molybdenum(V) fluoride (MoF$_{5}$) (C2/c)
functional: LDA
largest single-site spin moment (m$_{max}$): 0.708 μB

MgTaRuIr (F-43m)
functional: r2SCAN
longitudinal sound velocity v$_{l}$ (polycrystalline): 5.478 km s⁻¹
transverse wave speed c$_{T}$ in a polycrystalline solid: 3.103 km s⁻¹
Debye temperature from elastic constants: 415.0 K

Cu2ZnPbSe4 (I-4)
functional: PBEsol
DOS within ~0.2 eV of E$_{F}$: 0.316 states/eV per atom

HfZr$_{2}$C$_{3}$ (P3m1)
functional: PBEsol
E$_{form}$: -0.24 eV per atom

YRhInAl$_{4}$ (P4/mmm)
functional: MS-B86bl
cell volume per atom: 19.0 Å3/atom

Ag$_{2}$HgPbTe$_{4}$ (I$\bar{4}$2m)
functional: PBEsol+SOC
computed bandgap energy: 0.00 eV

Ga$_{2}$AlAs$_{3}$ (I$\bar{4}$m2), P = 0.5 GPa
functional: PBEsol
remark: without LO-TO splitting
highest Γ-point phonon frequency: 376 cm-1

CuSiPS (R3m)
functional: PBEsol
bulk elastic modulus: 100 GPa

Mg$_{4}$GeSn (R$\bar{3}$m)
functional: r2SCAN
remark: without LO-TO splitting
highest Γ-point phonon frequency: 275 cm-1

CaBiSe$_{3}$ (C2/m)
functional: r2SCAN
remark: without LO-TO splitting
highest Γ-point phonon frequency: 214 cm-1

Ta$_{3}$Zr$_{2}$CN$_{4}$ (P3m1)
functional: SevenNet-l3i5 (machine-learned potential)
Voigt–Reuss–Hill shear modulus: 149.5 GPa
polycrystalline Young's modulus (Hill): 386.0 GPa
c$_{11}$: 500.4 GPa
c$_{12}$: 200.7 GPa
c$_{13}$: 179.9 GPa
c$_{33}$: 666.9 GPa

Cu2SnBr6 (R-3)
functional: rVV10
E$_{form}$: -0.73 eV per atom

KF$_{3}$ (R$\bar{3}$m)
functional: r2SCAN
remark: doubtful
electron effective mass: 2.86 m₀

Ti$_{2}$IrSi$_{3}$ (P4/mmm), cell parameters taken from Ru$_{2}$IrSi$_{3}$
functional: r2SCAN
DOS within ~0.2 eV of E$_{F}$: 0.840 states/eV per atom
unscreened plasma energy averaged over polarisation directions: 4.646 eV
unscreened plasma energy in the basal plane: 4.966 eV
c-axis Drude plasma frequency: 3.930 eV
directionally averaged resistivity–mean free path product: 9.355 10⁻¹⁶ Ω m²
(ρλ)_ab: 8.069 10⁻¹⁶ Ω m²

SrCa$_{3}$Ge$_{4}$ (Cm), +1% axial strain in the [100] direction
functional: PET-OMAD-S (machine-learned potential)
remark: without LO-TO splitting
highest Γ-point phonon frequency: 210 cm-1

MgAl$_{2}$Se$_{2}$S$_{2}$ (P2)
functional: PBEsol
static relative permittivity: 8.0

In2AlSb3 (P3m1)
functional: HISS
computed bandgap energy: 1.11 eV

La$_{3}$Tl$_{3}$S$_{3}$TeSe$_{2}$ (Cm)
functional: HSE06
cell volume per atom: 32.1 Å3/atom

K2Ag2TiS4 (C222)
functional: r2SCAN
lowest q = 0 optical phonon frequency ν$_{opt}$ (minus sign if imaginary): 25.32 cm-1
direction-averaged optical dielectric constant: 4.524
direction-averaged n(0): 2.127

RbTlSe (R3m)
functional: r²SCAN+D3(BJ)-ATM
remark: without LO-TO splitting
highest Γ-point phonon frequency: 134 cm-1

Ruddlesden–Popper Sr$_{4}$Ti$_{3}$O$_{10}$, (110) biaxial strain, ε = -1.6%
functional: MACE-MPA-0 (machine-learned potential)
cell volume per atom: 12.7 Å3/atom

CsO$_{3}$Br (R3m)
functional: PBEsol
lowest q = 0 optical phonon frequency ν$_{opt}$ (minus sign if imaginary): 72.29 cm-1

Co$_{3}$PtN (Pm$\bar{3}$m), (001) biaxial strain, ε = +2%
functional: vdW-DF-cx
DOS within ~0.2 eV of E$_{F}$: 1.125 states/eV per atom
spin polarisation of the electronic states near the Fermi level: -68.01 %
largest single-site spin moment (m$_{max}$): 1.551 μB

AlGa$_{3}$GeSb$_{2}$Te (Cm)
functional: PBEsol
remark: doubtful: the gap is so narrow that the bands may be inverted
direction-averaged hole mass m$_{h}$ (harmonic mean): 0.172 m₀